Simulation summary

| Formula | Space group | Case | Functional | Remark | Result |
|---|---|---|---|---|---|
| Li1 Na3 Np1 O5 | #8 | - | PBEsol+SOC | - | largest local spin magnetic moment μ_spin 0.963 Bohr magnetons; maximum absolute local orbital moment 0.620 Bohr magnetons; ΔH_mix relative to Na4NpO5 (I4/m) and Li4NpO5 (I4/m) 10.58 meV per atom |
| Na1 O8 S2 Tm1(010) surface | #11 | film thickness 6.9 Å | r²SCAN | - | largest local spin magnetic moment μ_spin 1.877 Bohr magnetons |
| Bi1 O6 Pb2 Ru1 | - | (001) surface slab, slab thickness of about 8 Å, indexed in the ordered cell, Pb atoms nearest the surface replaced with Sn | r²SCAN | - | largest local spin magnetic moment μ_spin 1.832 Bohr magnetons |
| Fe1 La2 O6 Sn1(11-20) surface | #148 | film thickness 5.8 Å | HSEsol | not the ground state | largest local spin magnetic moment μ_spin 3.906 Bohr magnetons |
| CrAlF6 | R-3 | - | PBEsol+SOC | - | largest local spin magnetic moment μ_spin 2.787 Bohr magnetons; maximum absolute local orbital moment 0.041 Bohr magnetons |
| delafossite PdCoO2 | R-3m | Ru substituting for Pd, 1 in 7 | r2SCAN+rVV10 | doubtful: differences from other cells or methods may come from unequal k-meshes, smearings or other settings | largest local spin magnetic moment μ_spin 1.378 Bohr magnetons |
| As1 Cr1 Se1(001) surface | #198 | film thickness 12.1 Å | r²SCAN | - | largest local spin magnetic moment μ_spin 3.165 Bohr magnetons |
| paratellurite (TeO2) | - | substitutional Mo impurity at the Te site, 12.5% Mo doping | DSH | doubtful: differences from other cells or methods may come from unequal k-meshes, smearings or other settings | largest local spin magnetic moment μ_spin 1.258 Bohr magnetons |